First-principles data

ωB97M-V//ωB97X-D3(BJ) gives gaseous Ti(NMe2)2(OH)2 (name: bis(dimethylamido)dihydroxotitanium) an energy of the relaxed cation relative to the cation at the neutral geometry of -0.92 eV.

ωB97M-V//ωB97X-D3(BJ) predicts that gaseous VCl4 (name: vanadium tetrachloride) has an energy of the relaxed cation relative to the cation at the neutral geometry of -0.24 eV and a change in anion energy upon geometry optimization from the neutral structure of -0.52 eV.

ωB97M-V//ωB97X-D3(BJ) gives gaseous GeH2(NCMe) (name: (acetonitrile)dihydridogermanium) an energy of the relaxed cation relative to the cation at the neutral geometry of -0.61 eV.

ωB97M-V//ωB97X-D3(BJ) gives gaseous Ga(OAc)3 (name: tris(acetato)gallium) a positive-ion energy change on relaxing from the neutral's geometry (ion undergoes rearrangement) of -1.17 eV.